Q: What does r²SCAN give for an interstitial Au atom in baddeleyite-type hafnia (in the lowest form on its migration path) (remark: a rival form or path lies close; not checked against measurements)?
A: The lowest eigenvalue of the elastic dipole tensor in charge state +3, with the Fermi level at the VBM (positive for lattice expansion) is 11.2 eV, the P2 (principal elastic dipole components ordered P1 ≤ P2 ≤ P3, positive = expansive), q = +3, EF = E_VBM is 20.1 eV and the maximum principal elastic dipole, charge +3, EF − E_VBM = 0 (positive for expansion) is 24.1 eV.